Computed values

Ca₂Ag₈BiSb [P4̄m2] | MACE-MPA-0 (machine-learned potential) | elastic constant C44: 21.95 GPa | Poisson's ratio (Hill average): 0.348 | longitudinal speed of sound in a polycrystal: 3.180 km/s | transverse speed of sound in a polycrystal: 1.534 km/s | elastic Debye temperature: 183.1 K
Pr₂Zr₂O₅S₂ [I4/mmm] | MACE-MPA-0 (machine-learned potential) | elastic constant C44: 26.02 GPa | Poisson's ratio (Hill average): 0.346 | longitudinal speed of sound in a polycrystal: 5.893 km/s | transverse speed of sound in a polycrystal: 2.857 km/s | elastic Debye temperature: 363.7 K
pseudocubic Si3P4 [P-43m] | r²SCAN | elastic constant C44: 78.20 GPa | Poisson's ratio (Hill average): 0.188 | longitudinal speed of sound in a polycrystal: 7.852 km/s | transverse speed of sound in a polycrystal: 4.868 km/s | elastic Debye temperature: 602.1 K
ZrCd₃ [Pm3̄m] | r²SCAN | elastic constant C44: 55.94 GPa | Poisson's ratio (Hill average): 0.328 | longitudinal speed of sound in a polycrystal: 3.942 km/s | transverse speed of sound in a polycrystal: 1.996 km/s | elastic Debye temperature: 240.8 K
MgCd7S4Se4 [P3m1] | PET-OMat-S (machine-learned potential) | elastic constant C44: 14.81 GPa | Poisson's ratio (Hill average): 0.348 | longitudinal speed of sound in a polycrystal: 3.865 km/s | transverse speed of sound in a polycrystal: 1.867 km/s | elastic Debye temperature: 206.7 K
Hf₂CrZn [P4/mmm], lattice parameters set to Ti₂CrZn values | HSE | elastic constant C44: -371.4 GPa
Zr₂PdLi₃Al₂ [P3m1] | MACE-MPA-0 (machine-learned potential) | elastic constant C44: 19.00 GPa | Poisson's ratio (Hill average): 0.275 | longitudinal speed of sound in a polycrystal: 4.243 km/s | transverse speed of sound in a polycrystal: 2.363 km/s | elastic Debye temperature: 303.0 K
ZnIn₂PbAs₄ [I4̄2m] | SG4 | elastic constant C44: 33.50 GPa | Poisson's ratio (Hill average): 0.306 | longitudinal speed of sound in a polycrystal: 3.808 km/s | transverse speed of sound in a polycrystal: 2.012 km/s | elastic Debye temperature: 222.7 K
Ni₂AgCu₂ [I4mm] | PET-OMat-S (machine-learned potential) | elastic constant C44: 77.19 GPa | Poisson's ratio (Hill average): 0.345 | longitudinal speed of sound in a polycrystal: 4.748 km/s | transverse speed of sound in a polycrystal: 2.309 km/s | elastic Debye temperature: 332.4 K
ZrCd₂ [I4₁/amd] | PET-OMat-S (machine-learned potential) | elastic constant C44: 43.28 GPa | Poisson's ratio (Hill average): 0.329 | longitudinal speed of sound in a polycrystal: 3.930 km/s | transverse speed of sound in a polycrystal: 1.983 km/s | elastic Debye temperature: 236.9 K
HfTa2Fe3 [P4/mmm], on the lattice of NbTa2Fe3 | PET-OMat-S (machine-learned potential) | elastic constant C44: 66.07 GPa | Poisson's ratio (Hill average): 0.346 | longitudinal speed of sound in a polycrystal: 4.679 km/s | transverse speed of sound in a polycrystal: 2.269 km/s | elastic Debye temperature: 311.8 K
Ca₂FeRh₃ [R3̄m] | SevenNet-0 (machine-learned potential) (remark: not the ground state) | elastic constant C44: 22.19 GPa | highest zone-centre vibration of the computed cell: 238.0 cm⁻¹ | Poisson's ratio (Hill average): 0.365 | longitudinal speed of sound in a polycrystal: 4.290 km/s | transverse speed of sound in a polycrystal: 1.981 km/s | elastic Debye temperature: 255.0 K
Zr₄MnPd₃ [P4/mmm] | GGA-PBEsol | elastic constant C44: 45.44 GPa
CrTi₃C₂N₂ [P6̄m2] | MACE-MPA-0 (machine-learned potential) | elastic constant C44: 66.67 GPa | Poisson's ratio (Hill average): 0.323 | longitudinal speed of sound in a polycrystal: 9.003 km/s | transverse speed of sound in a polycrystal: 4.601 km/s | elastic Debye temperature: 715.8 K
CdHgSSe [P3m1] | PET-OMat-S (machine-learned potential) | elastic constant C44: 13.14 GPa | Poisson's ratio (Hill average): 0.356 | longitudinal speed of sound in a polycrystal: 3.285 km/s | transverse speed of sound in a polycrystal: 1.554 km/s | elastic Debye temperature: 170.6 K
SiP4Se7 [P-3m1] | rVV10 | elastic constant C44: 24.22 GPa | Poisson's ratio (Hill average): 0.256
Sc₅Ag₄Cd [P4/mmm] | MACE-MPA-0 (machine-learned potential) | elastic constant C44: 48.17 GPa | Poisson's ratio (Hill average): 0.293 | longitudinal speed of sound in a polycrystal: 4.324 km/s | transverse speed of sound in a polycrystal: 2.340 km/s | elastic Debye temperature: 282.7 K
Ta₂TiMo₅ [I4/mmm] | PET-MAD-S 1.6 (machine-learned potential) | elastic constant C44: 56.19 GPa | Poisson's ratio (Hill average): 0.325 | longitudinal speed of sound in a polycrystal: 4.873 km/s | transverse speed of sound in a polycrystal: 2.481 km/s | elastic Debye temperature: 326.6 K
InGa4Al2Sb7 [R3m] | MACE-MPA-0 (machine-learned potential) | elastic constant C44: 20.51 GPa | Poisson's ratio (Hill average): 0.288 | Vickers hardness (empirical estimate): 3.588 GPa | longitudinal speed of sound in a polycrystal: 3.986 km/s | transverse speed of sound in a polycrystal: 2.175 km/s | elastic Debye temperature: 230.6 K
Nb₂GaSi [P6₃/mmc] | PET-OMAD-S (machine-learned potential) | elastic constant C44: 127.5 GPa | Poisson's ratio (Hill average): 0.256 | longitudinal speed of sound in a polycrystal: 6.046 km/s | transverse speed of sound in a polycrystal: 3.465 km/s | elastic Debye temperature: 443.4 K
Ti2Mo2Ru [I4/mmm] | MACE-MPA-0 (machine-learned potential) | elastic constant C44: 57.35 GPa | Poisson's ratio (Hill average): 0.333 | longitudinal speed of sound in a polycrystal: 6.370 km/s | transverse speed of sound in a polycrystal: 3.186 km/s | elastic Debye temperature: 426.9 K
Sc2InS [R-3m] | PET-MAD-S 1.6 (machine-learned potential) | elastic constant C44: 57.33 GPa | Poisson's ratio (Hill average): 0.238 | longitudinal speed of sound in a polycrystal: 5.362 km/s | transverse speed of sound in a polycrystal: 3.145 km/s | elastic Debye temperature: 377.0 K
Hf4ZrNi5 [P4/mmm] | PET-OMat-S (machine-learned potential) | elastic constant C44: 32.48 GPa | Poisson's ratio (Hill average): 0.399 | longitudinal speed of sound in a polycrystal: 4.009 km/s | transverse speed of sound in a polycrystal: 1.643 km/s | elastic Debye temperature: 219.3 K
InAl₃N₂P₂ [P3m1] | PET-MAD-S 1.6 (machine-learned potential) | elastic constant C44: 51.99 GPa | Poisson's ratio (Hill average): 0.279 | Vickers hardness (empirical estimate): 8.522 GPa | longitudinal speed of sound in a polycrystal: 7.145 km/s | transverse speed of sound in a polycrystal: 3.958 km/s | elastic Debye temperature: 516.0 K
HfPd₈ [I4/mmm] | PET-OMat-S (machine-learned potential) | elastic constant C44: 81.56 GPa | Poisson's ratio (Hill average): 0.345 | longitudinal speed of sound in a polycrystal: 4.428 km/s | transverse speed of sound in a polycrystal: 2.155 km/s | elastic Debye temperature: 288.0 K
Sr₂Ni₃ [P3̄m1] | SevenNet-l3i5 (machine-learned potential) | elastic constant C44: 10.17 GPa | Poisson's ratio (Hill average): 0.329
RbCdCl₂Br [P4/mmm] | PET-OMAD-S+D3(BJ) (machine-learned potential) | elastic constant C44: 9.51 GPa | Poisson's ratio (Hill average): 0.316 | longitudinal speed of sound in a polycrystal: 3.676 km/s | transverse speed of sound in a polycrystal: 1.908 km/s | elastic Debye temperature: 208.7 K
K₂ZrF₆ [P6̄2m], lattice parameters set to K₂UF₆ values | PET-OMat-S (machine-learned potential) | elastic constant C44: 11.05 GPa | Poisson's ratio (Hill average): 0.286 | longitudinal speed of sound in a polycrystal: 3.757 km/s | transverse speed of sound in a polycrystal: 2.058 km/s | elastic Debye temperature: 270.7 K
double perovskite Ba₂CdReO₆ | GGA-PBEsol | elastic constant C44: 48.58 GPa | largest spin moment on one atom: 0.482 μB | Poisson's ratio (Hill average): 0.324 | longitudinal speed of sound in a polycrystal: 5.139 km/s | transverse speed of sound in a polycrystal: 2.623 km/s | elastic Debye temperature: 360.9 K
ordered InP₀.₈Sb₀.₂ [R3m] | PET-OMat-S (machine-learned potential) | elastic constant C44: 23.46 GPa | Poisson's ratio (Hill average): 0.282 | Vickers hardness (empirical estimate): 3.930 GPa | longitudinal speed of sound in a polycrystal: 4.217 km/s | transverse speed of sound in a polycrystal: 2.325 km/s | elastic Debye temperature: 253.2 K
TaRu3 [Pm-3m], on the lattice of VRu3 | r²SCAN | elastic constant C44: 242.1 GPa | Poisson's ratio (Hill average): 0.314 | longitudinal speed of sound in a polycrystal: 6.587 km/s | transverse speed of sound in a polycrystal: 3.431 km/s | elastic Debye temperature: 480.6 K
RbCd₄P₂Bi [R3̄m] | PET-OMat-S (machine-learned potential) | elastic constant C44: 11.93 GPa | Poisson's ratio (Hill average): 0.286 | longitudinal speed of sound in a polycrystal: 2.981 km/s | transverse speed of sound in a polycrystal: 1.632 km/s | elastic Debye temperature: 175.3 K